DFT results

## low-density non-crystalline InGaZnO₄ (mass density 5.53 g/cm³), O atom (bonded to 1 In and 3 Zn; 3.81 Å from the defect) at an O vacancy (charge 0; the missing O was bonded to 1 In, 1 Ga and 1 Zn; nearest metals Ga at 1.6 Å, In at 1.8 Å, Zn at 1.9 Å, Zn at 3.1 Å and Zn at 3.1 Å)
HSE06 on r²SCAN geometries results
remark: such values missed their lab check; a learned potential made the glass; includes a lasting rearrangement of the glass
nuclear quadrupole coupling constant C_Q of ¹⁷O: -3.84 MHz